Simulation summary

compound & space group & functional & density of states N(E) averaged over approximately E$_{F}$ ± 0.2 eV [states/eV per atom] & Fermi-surface average of v$_{F}$ [10⁵ m/s] \\
\hline
CSi3 & R-3m & DFT-LDA & 0.390 & 6.953 \\